Calculated properties

SrSn2 [Imma] by DFT (PBEsol) -> Allen–Dynes logarithmic average frequency 7.6 meV, clean-limit London penetration depth 76 nm, superconducting coherence length in the clean limit 151 nm, spread of SC gap Δ(k) over the FS 44 %, λ⟨ω²⟩ 70 meV²
Sr5(AsO4)3Cl [P63/m] by r2SCAN meta-GGA -> formation enthalpy -2.57 eV/atom
trigonal SrCa₂Sb₂ [P3̄m1] by an optimally tuned hybrid with spin-orbit coupling -> calculated band gap 2.02 eV
hexagonal CaCuSi [P6̄m2] by anisotropic Eliashberg theory in r2SCAN -> r2SCAN superconducting critical temperature from the anisotropic Eliashberg equations 0.1 K